First-principles data

PBEsol run on Hf4Al2CF (P-3m1, No. 164) finished: elastic modulus C33 = 156.1 GPa, elastic modulus C44 = 64.26 GPa, Poisson's ratio (Voigt–Reuss–Hill average) = 0.268, longitudinal sound speed in the polycrystalline material = 4.567 km s⁻¹, v_t (polycrystal) = 2.570 km s⁻¹, θ_D^el = 335.6 K
PBEsol run on NaZnSeH (R-3m, No. 166), under biaxial strain of +1.5% in the (11-20) plane (remark: without LO-TO splitting) finished: maximum zone-center phonon frequency (no LO-TO splitting) = 1617 cm⁻¹
PBEsol run on PbCd3TeSSe2 (Cm) finished: θ_D^el = 145.4 K
r²SCAN run on Rh-Pt-Sn compound Rh2PtSn (P4/mmm, No. 123) finished: resistivity–mean free path product in the basal plane = 10.21 10⁻¹⁶ Ω m², ρ × λ parallel to the c axis = 8.403 10⁻¹⁶ Ω m²